## La3SeS3 (space group R-3)
r2SCAN+rVV10 results
partial DOS of La 5d states at E_F per eV and La atom: 0.80
partial DOS of La 4f states at E_F per eV and La atom: 0.10
partial DOS of Se 4p states at E_F per eV and Se atom: 0.041
partial DOS of S 3p states at E_F per eV and S atom: 0.039